Formula; Space group; Case; Method; Result
AlLi2Ca3; P4/mmm; -; DFT (r2SCAN); ρλ figure of merit for c-axis transport 20.62 10⁻¹⁶ Ω m²
Ni2ZrGe2; I4/mmm; -; SOGGA; ρλ figure of merit for c-axis transport 7.964 10⁻¹⁶ Ω m²
InLa3Cd2; P4/mmm; -; DFT (PBEsol); "ρλ figure of merit for c-axis transport 18.11 10⁻¹⁶ Ω m²; ν_VRH 0.358"
InPtRhTi; I-4m2; -; DFT (PBEsol); "ρλ figure of merit for c-axis transport 18.53 10⁻¹⁶ Ω m²; ν_VRH 0.336; longitudinal wave velocity of the polycrystalline aggregate 4.927 km s⁻¹; transverse acoustic velocity vT in polycrystalline form 2.448 km s⁻¹; Debye temperature from elastic constants 327.5 K"
Ni2LaP2; I4/mmm; -; DFT (PBEsol); ρλ figure of merit for c-axis transport 12.46 10⁻¹⁶ Ω m²
Zn2AgGa; P4/mmm; -; DFT (r2SCAN); ρλ figure of merit for c-axis transport 8.993 10⁻¹⁶ Ω m²
PtAg; P4/mmm; 1 + 1 superlattice; optB86b-vdW; ρλ figure of merit for c-axis transport 16.58 10⁻¹⁶ Ω m²
Al3CuNiPt; P3m1; -; DFT (r2SCAN); ρλ figure of merit for c-axis transport 16.64 10⁻¹⁶ Ω m²
CaHfIr2Al; I-4m2; -; DFT (r2SCAN); ρλ figure of merit for c-axis transport 14.65 10⁻¹⁶ Ω m²
ZrYTe; P4/nmm; on the lattice of ScZrTe; DFT (r2SCAN); ρλ figure of merit for c-axis transport 26.89 10⁻¹⁶ Ω m²
AlGaAu2Ca; I-4m2; on the lattice of CaZn2GaAl; DFT (r2SCAN); ρλ figure of merit for c-axis transport 12.97 10⁻¹⁶ Ω m²
AuCu5; P-62m; -; DFT (PBEsol); ρλ figure of merit for c-axis transport 8.098 10⁻¹⁶ Ω m²
BaSrPd2As2; P-3m1; -; DFT (r2SCAN); ρλ figure of merit for c-axis transport 75.67 10⁻¹⁶ Ω m²
Sr2Ir2GaSi; P4mm; on the lattice of Sr2Ir2GaGe; DFT (PBEsol); ρλ figure of merit for c-axis transport 19.20 10⁻¹⁶ Ω m²
IrTa2; I4/mcm; -; DFT (r2SCAN); ρλ figure of merit for c-axis transport 12.43 10⁻¹⁶ Ω m²
GaZr2Sb3; P-4m2; -; DFT (r2SCAN); ρλ figure of merit for c-axis transport 100.4 10⁻¹⁶ Ω m²
HfTiC2; R-3m; on the lattice of TiVC2; DFT (r2SCAN); ρλ figure of merit for c-axis transport 22.74 10⁻¹⁶ Ω m²
HfZrGe2As2; P4mm; -; DFT (PBEsol); "ρλ figure of merit for c-axis transport 49.45 10⁻¹⁶ Ω m²; ν_VRH 0.245; longitudinal wave velocity of the polycrystalline aggregate 5.114 km s⁻¹; transverse acoustic velocity vT in polycrystalline form 2.971 km s⁻¹; Debye temperature from elastic constants 373.1 K"
YBa; P63/mmc; -; DFT (PBEsol); ρλ figure of merit for c-axis transport 21.90 10⁻¹⁶ Ω m²
IrO2; P42/mnm; -; DFT (r2SCAN); ρλ figure of merit for c-axis transport 16.05 10⁻¹⁶ Ω m²
GaZn2Zr2Ge; P-6m2; -; DFT (r2SCAN); ρλ figure of merit for c-axis transport 10.16 10⁻¹⁶ Ω m²
RhLaGe; P4/nmm; -; DFT (r2SCAN); ρλ figure of merit for c-axis transport 41.70 10⁻¹⁶ Ω m²
Rh3TiZr2; P4/mmm; -; DFT (PBEsol); ρλ figure of merit for c-axis transport 20.95 10⁻¹⁶ Ω m²
CuIrAg4; I422; -; BEEF-vdW; ρλ figure of merit for c-axis transport 19.98 10⁻¹⁶ Ω m²
SnLaO; P4/nmm; -; DFT (r2SCAN); ρλ figure of merit for c-axis transport 148.1 10⁻¹⁶ Ω m²
CuPd2Mg3; P4/mmm; -; DFT (PBEsol); "ρλ figure of merit for c-axis transport 10.32 10⁻¹⁶ Ω m²; ν_VRH 0.338; longitudinal wave velocity of the polycrystalline aggregate 4.703 km s⁻¹; transverse acoustic velocity vT in polycrystalline form 2.325 km s⁻¹; Debye temperature from elastic constants 312.6 K"
AlIn2Ca3; P4/mmm; -; DFT (r2SCAN); ρλ figure of merit for c-axis transport 13.50 10⁻¹⁶ Ω m²
NiCuYP2; I-4m2; on the lattice of CaCuNiP2; DFT (r2SCAN); ρλ figure of merit for c-axis transport 9.953 10⁻¹⁶ Ω m²
Y2La3Al; P4/mmm; on the lattice of MgLa3Y2; DFT (PBEsol); ρλ figure of merit for c-axis transport 21.80 10⁻¹⁶ Ω m²
Co2CaSiGe; I4mm; -; DFT (r2SCAN); ρλ figure of merit for c-axis transport 13.77 10⁻¹⁶ Ω m²
SrPdGa; P-6m2; -; DFT (r2SCAN); ρλ figure of merit for c-axis transport 17.24 10⁻¹⁶ Ω m²
ruthenium sesquisilicide; P-3m1; -; DFT (r2SCAN); ρλ figure of merit for c-axis transport 11.09 10⁻¹⁶ Ω m²